formula  symmetry  functional  result  measured
PbSe  I4_1/amd  HSE06 with spin-orbit coupling  theoretical band gap 1.03 eV  PbSe (cubic, Fm-3m): band gap = 0.28 eV (298 K)
Br3CsGe  P2_12_12_1  r2SCAN+rVV10  theoretical density 4.22 g/cm^3; formation energy with respect to competing phases 19 meV atom⁻¹; E_coh per atom 3.08 eV per atom  -
Al2MgN4Zr  I-4  G0W0 from r2SCAN, before the exciton  theoretical G0W0 band gap without excitonic effects 4.73 eV  -
AlNi4Ti3  Im-3m  GGA-PBE  magnetization M 0.00 μB/atom  -
Ac2MgO6V  Pmna  r2SCAN+U  ΔH_f -3.33 eV per atom  -
Hf2NNi  Cmcm  r²SCAN  ΔH_f -1.12 eV per atom  -
Br7KMo2  Fmm2  HSE  ΔH_f -1.00 eV per atom  -
tetragonal BaO2  -  HSE  theoretical band gap 3.82 eV  -